DFT results

bare Al(111) slab, surface Al atom (bonded to 9 Al, and to Cl of the adsorbate; 0.1 Å above the adsorbate-free surface's top heavy atom) beside reacted Si2Cl6 (split into Cl5Si2 (on Al) and Cl (on Al)), θ = 0.91 nm⁻²
functional: r2SCAN+rVV10
remark: other products may be lower
shortest Al–Al bond length: 2.79 Å
largest bond length d(Al–Al): 2.92 Å
r(Al_surf–Cl_ads): 2.61 Å